(031)-oriented Cu13Si2 surface [P-1] | r2SCAN meta-GGA (remark: on (031), C next to Cu, O to Cu and Si, at a higher saddle than the lowest, with the bond at 1.61 Å) | transition-state (TS) energy for CO2 splitting at the r2SCAN level 0.79 eV
CuAu-ordered InGaSb2 [P-4m2], (112) surface | r2SCAN meta-GGA (remark: on (112), C nearest to Sb, O to Ga and Sb, at a higher saddle than the lowest, with the bond at 1.60 Å) | transition-state (TS) energy for CO2 splitting at the r2SCAN level 1.89 eV
(001)-oriented Cu3RhSm4 surface [Pmm2] | r2SCAN meta-GGA (remark: on the first side of (001), nearest to Sm, at a higher saddle than the lowest, with the bond at 1.27 Å) | transition-state (TS) energy for CO2 splitting at the r2SCAN level -2.15 eV